First-principles data

[transition-state theory on RPBE//r2SCAN+rVV10] otherwise H-covered Si(001)-2×1, reaction PH2* + H* → PH* + H2(g) (elimination from an adsorbed fragment; the group's H leaves with the other site's H, and its P atom bonds to that site) at neighbouring atoms of two dimers in one row (Si-PH2 and Si-H), 2.36 nm² cell (remark: not checked against measurements): log10 of the rate constant in s⁻¹ at 400 °C = -1.6, log10 of the rate constant in s⁻¹ at 600 °C = 2.3, log10 of the rate constant in s⁻¹ at 800 °C = 4.8, log10 of the rate constant in s⁻¹ at 1000 °C = 6.5
[transition-state theory on RPBE//r2SCAN+rVV10] Re(0001) with 1.0 F per nm² on its terrace, etch step *ReF5 + *F → ReF6(g) (the Re is an adatom, and takes F from the terrace), 1.05 nm² cell (remark: not checked against measurements; a higher saddle may lie on the way; the products lie above the transition state): log10 of the rate constant for crossing the barrier (in s⁻¹) at 25 °C = -6.6, log10 of the rate constant for crossing the barrier (in s⁻¹) at 250 °C = 1.4, log10 of the rate constant for crossing the barrier (in s⁻¹) at 600 °C = 5.6
[transition-state theory on HSE06-D3(BJ)//r2SCAN+rVV10] Si(110) with H termination away from the reaction site, reaction GeH4(g) → GeH3* + H* (dissociative adsorption; GeH3 goes to the Si atom and H to the Ge atom) at two bonded surface atoms (bare Si and bare Ge), periodic surface cell, 1.25 nm² (remark: r2SCAN+rVV10 missed its lab check on barriers; a lower path may exist; one fragment hasn't reached its own site): log10(k/s⁻¹) from the adsorbed state at 800 °C = 9.9, log10(k/s⁻¹) from the adsorbed state at 1000 °C = 10.4
[transition-state theory on HSE06-D3(BJ)//r2SCAN+rVV10] bare anatase TiO2(101), ligand transfer O* + Hacac → O-H* + acac*, which hands acac to a top Ti atom (originally bonded to 5 O), 1.55 nm² cell (remark: not checked against measurements; a lower path may exist): log10(k/s⁻¹) from the adsorbed state at 150 °C = 8.3, log10(k/s⁻¹) from the adsorbed state at 250 °C = 9.2, log10(k/s⁻¹) from the adsorbed state at 350 °C = 9.9
[transition-state theory on r2SCAN+rVV10] F-covered Ti(0001) (7.6 F atoms per nm² on the terrace), etch step *TiF + *F → TiF2(g) (the Ti is an adatom, and takes F from the terrace), 1.19 nm^2 surface supercell (remark: not checked against measurements; r2SCAN+rVV10's magnetism here may be an artefact; the initial surface has a lower form; the products lie above the transition state): log10 of the rate constant for crossing the barrier (in s⁻¹) at 25 °C = 3.0, log10 of the rate constant for crossing the barrier (in s⁻¹) at 250 °C = 7.4, log10 of the rate constant for crossing the barrier (in s⁻¹) at 600 °C = 9.7
[transition-state theory on RPBE//r2SCAN+rVV10] a-SiO2 (4.1 Si-CH3/nm²), etch step (*O)2Si(CH3)2 + HF(g) + H2O(g) → (*O)2SiF(CH3) + CH4(g) + H2O(g) (HF replacing CH3, with H2O as the proton's relay), central Si with r(Si–O) = 1.64, 1.65 Å and r(Si–C) = 1.84, 1.85 Å before reaction, scissile bond 1.85 Å, A_cell = 1.45 nm² (remark: r2SCAN+rVV10 missed its lab check on barriers; may include the release of crowding strain; one patch of a glass that a learned potential made; one site of one small amorphous model): log10(k/s⁻¹) for barrier crossing from the adsorbed state at 25 °C = -29.5, log10(k/s⁻¹) for barrier crossing from the adsorbed state at 250 °C = -12.4, log10(k/s⁻¹) for barrier crossing from the adsorbed state at 600 °C = -3.3
[transition-state theory on r2SCAN+rVV10] H-precovered GaN(0001), reaction site excepted, reaction NH2* + H* → NH3(g) (recombinative desorption) at two neighbouring top atoms (Sc-NH2 and Ga-H), 75% H coverage of the top-layer atoms, lateral cell area 1.05 nm² (remark: this method missed its lab check on barriers; the products lie above the transition state; the surface rearranged as it relaxed): log10 of the rate constant in s⁻¹ at 700 °C = 2.7, log10 of the rate constant in s⁻¹ at 900 °C = 4.7, log10 of the rate constant in s⁻¹ at 1100 °C = 6.0
[transition-state theory on RPBE//r2SCAN+rVV10] hydroxylated m-HfO2(-111) (2.3 terminal OH nm⁻², 2.3 bridging OH nm⁻²), reaction O-H* + MoF6 → O-MoF5* + HF (first ligand exchange), periodic surface cell, 1.31 nm² (remark: r2SCAN+rVV10 missed its lab check on barriers; other bonds change too): log10(k/s⁻¹) from the adsorbed state at 100 °C = 10.9, log10(k/s⁻¹) from the adsorbed state at 200 °C = 11.5
[transition-state theory on rev-vdW-DF2//r2SCAN+rVV10] clean InAs(110) surface, reaction Bi (adatom) + As (top layer) → Bi (top layer) + As (adatom) (an adatom's exchange into the top layer), periodic surface cell, 1.57 nm² (remark: not checked against measurements; a lower path may exist): log10 of the rate constant in s⁻¹ at 400 °C = 4.8, log10 of the rate constant in s⁻¹ at 550 °C = 6.2, log10 of the rate constant in s⁻¹ at 700 °C = 7.1
[transition-state theory on r2SCAN+rVV10] bare amorphous InGaZnO4, reaction Ta(NMe2)5 → Ta(NMe2)4* + NMe2* (dissociative adsorption), periodic surface cell, 1.16 nm² (remark: this method missed its lab check on barriers; one patch of a glass that a learned potential made; other bonds change too): log10(k/s⁻¹) from the adsorbed state at 100 °C = 4.2, log10(k/s⁻¹) from the adsorbed state at 200 °C = 5.9, log10(k/s⁻¹) from the adsorbed state at 300 °C = 7.0, log10(k/s⁻¹) from the adsorbed state at 400 °C = 7.8
[transition-state theory on RPBE//r2SCAN+rVV10] InP(100)-(2×2), ending in P dimers with one H each, etch step *In + *PH + HF(g) + H2O(g) → *In-F + *PH-H + H2O(g) (HF splitting its H-F bond over In and PH, with H2O as the proton's relay), 1.39 nm² cell (remark: not checked against measurements): log10(k/s⁻¹) from the adsorbed state at 25 °C = -1.1, log10(k/s⁻¹) from the adsorbed state at 250 °C = 4.3, log10(k/s⁻¹) from the adsorbed state at 600 °C = 7.2
[transition-state theory on ωB97M-V//r2SCAN+rVV10] H-terminated Si(001)-(2×1) with a subsurface C neighbour (one atom, just below the reaction site), reaction H* + H* → H2(g) (recombinative desorption) at neighbouring atoms of two dimers in one row (Si-H and Si-H), periodic surface cell, 2.36 nm² (remark: r2SCAN+rVV10 missed its lab check on barriers): log10 of the rate constant in s⁻¹ at 400 °C = -10.4, log10 of the rate constant in s⁻¹ at 600 °C = -4.9, log10 of the rate constant in s⁻¹ at 800 °C = -1.4, log10 of the rate constant in s⁻¹ at 1000 °C = 1.0